Calculated properties

PW91 predicts that the barium silver oxide BaAg2O2 (space group #141) ((110) in-plane biaxial strain of +1%, no out-of-plane cell relaxation) (remark: doubtful: the differences between the cells may be largely numerical noise or rounding) has a hole mass (harmonic mean over directions) of 0.707 m_e.
DFT-LDA gives cubic LAO ((001) plane strained biaxially by +0.8%) (remark: doubtful) a hole mass (harmonic mean over directions) of 0.888 m_e.